{"formula": "Au substituting for Si at the Σ13 (510)[001] symmetric tilt grain boundary in diamond-cubic Si", "case": "most stable site, charge 0, one solute atom per 1.51 nm²", "xc": "r²SCAN", "shortest Au-Si distance from the solute [Å]": 2.46, "Bader charge of the Au solute [e]": -0.94, "Hirshfeld spin moment of the Au solute [μ_B]": 0.14, "Au solute Voronoi volume [Å^3]": 23.6}